Formula  Space group  Case  Theory  Remark  Specific surface energy [J/m^2]  expt.
YScInN3  I4mm  (110) surface, 4.7 Å film  PET-OMat-S (machine-learned potential)  -  0.8  -
yttrium scandate (YScO$_{3}$)  P3m1  (11$\bar{2}$0) slab, 3.5 Å slab  PBE  -  1.1  -
BeTe  F-43m  (110) surface, 7.9 Å film  PBE  doubtful: it includes the strain energy of another functional's geometry  0.4  -
ordered AlAs$_{0.5}$Sb$_{0.5}$  R3m  (11$\bar{2}$0) slab, 8.5 Å slab  PET-OMat-S (machine-learned potential)  -  0.5  -
PbBi  Fm-3m  (001) surface, 12.8 Å film  WC  doubtful: it includes the strain energy of another functional's geometry  0.3  -
ThSi2  I41/amd  (110) surface, 5.8 Å film  r2SCAN+SOC  doubtful: it includes the strain energy of another functional's geometry  1.0  -
B1 lead(II) selenide  -  (001) slab, 12.4 Å slab  r2SCAN  -  0.2  -
BaCr$_{2}$As$_{2}$  I4/mmm  (101) slab, 11.5 Å slab  LDA  not the ground state; doubtful: it includes the strain energy of another functional's geometry  1.3  -
Si$_{3}$As$_{3}$N  P6$_{3}$/m  (0001) slab, 7.7 Å slab  PBEsol+D3(BJ)  doubtful: it includes the strain energy of another functional's geometry  0.6  -
ordered Sn$_{0.5}$Ge$_{0.5}$O$_{2}$  Cmmm  (010) slab, 13.1 Å slab  rigid-ion Morse (force field)  -  1.9  -
orthorhombic zinc silicon nitride  -  (100) slab, 10.5 Å slab  PBEsol  -  2.1  -
anatase titania  -  (110) slab, 6.7 Å slab  Buckingham (force field)  -  2.2  TiO2 (anatase, I41/amd): mean surface energy 0.74 J/m² (anhydrous surface)